First-principles data

When Sn₃GeS₂Se₆ (P3̄m1) ((0001) in-plane biaxial strain of -1.6%) is calculated with PBE+D3(BJ), the average volume per atom is 23.6 A^3/atom. When LaYAl₂O₆ (lanthanum yttrium aluminum oxide) (I4̄2m) is calculated with r²SCAN, the formation energy is -3.60 eV per atom. We ran PBEsol on TiPdSi₂ (titanium palladium silicide) (Pmn2₁) and found that its average volume per atom is 14.1 A^3/atom. We ran HSE06@PBE on InTaO₄ (indium tantalum oxide) (P4̄m2) and found that its calculated energy band gap is 4.63 eV. We ran PBE on antiperovskite Fe₃ZnC ((001) in-plane biaxial strain of -0.8%) and found that its magnetization M is 0.82 Bohr magnetons per atom. We ran PBE on MgSnN2 (R3m) and found that its bulk modulus B is 114 GPa. When Co6TiSiGe5 (P6mm) (-0.75% uniaxial strain along [0001]) is calculated with PBE, the magnetization M is 0.02 Bohr magnetons per atom. When Ta₅TiC₆ (tantalum titanium carbide) (C2/m) ((001) in-plane biaxial strain of -1.2%) is calculated with PBEsol, the a-axis length is 13.46 Å, the unit cell dimension b is 3.091 Å, the length of lattice vector c is 6.297 Å, the mass density is 13.33 g/cm³, the average distance from each atom to its closest neighbor is 2.170 Å and the shortest Ti–X distance (X in the first shell) is 2.168 Å. When TeSe (P3₂21) ((0001) in-plane biaxial strain of -1.6%) is calculated with PBE+D3(BJ), the lowest zone-center optical phonon frequency (negative if imaginary) is 40.52 cm⁻¹. When CuIn₄GaS₈ (copper indium gallium sulfide) (F4̄3m) ((111) in-plane biaxial strain of -1%) is calculated with PET-OMAD-S (machine-learned potential), the energy relative to the unstrained structure is 1.792 meV/atom and the ⟨σ∥⟩ (tension positive) is -1.454 GPa. We ran PBEsol on Ru3Sb4 (C2/m) (+1.5% uniaxial strain along [010]) and found that its a-axis length is 12.42 Å, its unit cell dimension b is 4.163 Å, its length of lattice vector c is 5.486 Å, its mass density is 9.568 g/cm³, its average distance from each atom to its closest neighbor is 2.637 Å and its shortest Sb–X distance (X in the first shell) is 2.587 Å. When InAl₃P₂As₂ (Pm) (under biaxial strain of +2.4% in the (001) plane, other dimensions fixed) is calculated with GFN1-xTB (tight binding), the energy relative to the unstrained structure is 11.54 meV/atom and the ⟨σ∥⟩ (tension positive) is 3.220 GPa. We ran PBEsol on InScAlN3 (P21) (remark: doubtful) and found that its hole eff. mass (directional harmonic avg.) is 1.753 m_0. We ran PBEsol on La₂ScTiO₆ (lanthanum scandium titanium oxide) (P4/mmm) and found that its average volume per atom is 12.5 A^3/atom. We ran rev-vdW-DF2 on SnCuO₂ (tin copper oxide) (Imma) and found that its density of states within about 0.2 eV of the Fermi energy is 0.455 states/eV per atom, its spin polarization P close to the Fermi level is 12.63 % and its highest spin magnetic moment among all atomic sites is 0.194 μB. We ran HSE06@PBE on Zn₆S₃SeTe₂ (P3m1) and found that its calculated energy band gap is 0.94 eV. As measured, unstrained BiTe (P-3m1) has a = 6.47 Å (298 K). As measured, unstrained BiTe (tsumoite, P-3m1) has a density of 8.16 g/cm³ (measured specific gravity). When BiTe (bismuth telluride) (P3̄m1) ((0001) in-plane biaxial strain of -0.5%) is calculated with PBE+D3(BJ), the a-axis length is 4.396 Å, the length of lattice vector c is 23.91 Å, the mass density is 8.380 g/cm³, the average distance from each atom to its closest neighbor is 3.093 Å, the shortest Te–X distance (X in the first shell) is 3.065 Å and the first-shell Te bond distance (max.) is 3.241 Å. When TiTaWSi₆ (titanium tantalum tungsten silicide) (P2) is calculated with SevenNet-l3i5 (machine-learned potential), the bulk modulus B is 177 GPa. We ran rev-vdW-DF2 on ZnGeO₂ (C2/m) (at 3 GPa) and found that its a-axis length is 4.386 Å, its unit cell dimension b is 4.245 Å, its length of lattice vector c is 9.955 Å, its mass density is 6.096 g/cm³, its average distance from each atom to its closest neighbor is 2.038 Å and its shortest Zn–X distance (X in the first shell) is 2.100 Å. We ran r²SCAN on In2GaAl2P5 (R3m) (+3.6% uniaxial strain along [1-100]) and found that its average volume per atom is 22.9 A^3/atom. We ran GLLB-SC on CdZnTe₂ (cadmium zinc telluride) (P6₃mc) and found that its calculated minimum direct band gap is 1.190 eV. When TiCoNiSi3 (R3m) (+2% biaxial strain in the (0001) plane) is calculated with PBE, the density of states within about 0.2 eV of the Fermi energy is 0.469 states/eV per atom, the energy relative to the unstrained structure is 8.232 meV/atom and the ⟨σ∥⟩ (tension positive) is 4.876 GPa. We ran LDA on hexagonal-diamond Ge (under biaxial strain of -2.4% in the (101̄0) plane, other dimensions fixed) and found that its energy relative to the unstrained structure is 14.89 meV/atom and its ⟨σ∥⟩ (tension positive) is -4.650 GPa. We ran PBEsol on Y₅GaN₆ (yttrium gallium nitride) (P6̄m2) and found that its bulk modulus B is 137 GPa. We ran PET-OMAD-S (machine-learned potential) on Li₂TaSbO₆ (P4/m) and found that its bulk modulus B is 154 GPa. As measured, unstrained MgO (Fm-3m) has a band gap of 7.83 eV. We ran HSE06 on B3 MgO (in the ZnO lattice) and found that its calculated minimum direct band gap is 5.519 eV. We ran PBEsol+D3(BJ) on NaMg4LaSb4 (P2/m) (on the lattice of NaMg4LaBi4) and found that its calculated energy band gap is 0.54 eV. When Janus SnSSe (P3m1) is calculated with PBE+D3(BJ), the average volume per atom is 24.0 A^3/atom. We ran PBEsol on wurtzite GaSb (P63mc) (+2.4% uniaxial strain along [11-20], other dimensions held) and found that its energy relative to the unstrained structure is 4.281 meV/atom and its axial stress under uniaxial loading (tensile positive) is 2.109 GPa. We ran r²SCAN on LaLuY2O6 (I-42m) and found that its average volume per atom is 14.7 A^3/atom. We ran PET-OMat-S (machine-learned potential) on CuPt-ordered InGaSb₂ (R3m) and found that its lowest zone-center optical phonon frequency (negative if imaginary) is 30.54 cm⁻¹. When MgCu2 (Fd-3m) (at 15 GPa) is calculated with EAM (force field) (remark: without LO-TO splitting), the highest-frequency Γ mode without LO–TO splitting is 357 cm⁻¹.